| Formula | Space group | Case | Method | Remark | Axial hyperfine parameter b of ⁹¹Zr (defined by A∥ = a + 2b) [MHz] |
|---|---|---|---|---|---|
| monoclinic ZrO2 | No. 14 | substitutional nitrogen impurity at the oxygen site complexed with a substitutional nitrogen impurity at the oxygen site (N(O)–N(O)), charge +2, spin 1, on the O site with 3 Zr at a mean 2.09 Å and the O site with 3 Zr at a mean 2.09 Å, about C1 symmetry, nucleus: Zr with 6 O at 2.07 to 2.26 Å and 1 N at 2.28 Å, 2.28 Å from the atom with the most spin | r²SCAN on HSE06 geometries | the ground state is unsure; the isotropic part lacks core polarization; in a test radical the isotropic part was over 25% off the all-electron value | -3.89 |